Calculated properties

Within PBE+D3(BJ), In4AlGaSe3S3 (Cm) is found to have a d_min(Se–first shell) of 2.655 Å and a longest Se–neighbour distance in the first coordination sphere of 2.692 Å.
Pb6SSe2Te3 (C2/m) was studied in DFT (PBEsol), where its d_min(Se–first shell) equals 3.057 Å and its longest Se–neighbour distance in the first coordination sphere equals 3.064 Å.
Within PBE+D3(BJ), SeS2 (selenium disulphide) (C2) is found to have a d_min(Se–first shell) of 2.272 Å and a longest Se–neighbour distance in the first coordination sphere of 2.417 Å.
Within DFT (PBE), K2Na3Ag3Se4 (Cm) is found to have a d_min(Se–first shell) of 2.484 Å and a longest Se–neighbour distance in the first coordination sphere of 2.854 Å.
Within PBE+D3(BJ), Sb4SeTe5 (C2/m) is found to have a d_min(Se–first shell) of 3.024 Å and a longest Se–neighbour distance in the first coordination sphere of 3.055 Å.
CdZn5S3Se3 (Cm) was studied in DFT (LDA), where its d_min(Se–first shell) equals 2.381 Å and its longest Se–neighbour distance in the first coordination sphere equals 2.557 Å.
Within DFT (r2SCAN), TaNSe (P21/c) is found to have a d_min(Se–first shell) of 2.622 Å and a longest Se–neighbour distance in the first coordination sphere of 3.524 Å.
Within PBE+D3(BJ), InNbS2Se2 (Pm) is found to have a d_min(Se–first shell) of 2.646 Å and a longest Se–neighbour distance in the first coordination sphere of 2.739 Å.
W4SSe7 (Cm) was studied in PBE+D3(BJ), where its d_min(Se–first shell) equals 2.531 Å and its longest Se–neighbour distance in the first coordination sphere equals 2.543 Å.
ZrPtSe4 (P2/m) was studied in r²SCAN+D3(BJ), where its d_min(Se–first shell) equals 2.541 Å and its longest Se–neighbour distance in the first coordination sphere equals 2.686 Å.
Mg3Zn5SSe7 (Pm) was studied in DFT (PBE), where its d_min(Se–first shell) equals 2.470 Å and its longest Se–neighbour distance in the first coordination sphere equals 2.609 Å.
Within r²SCAN+rVV10, Mo3VSe4Te4 (Cm) is found to have a d_min(Se–first shell) of 2.494 Å and a longest Se–neighbour distance in the first coordination sphere of 2.542 Å.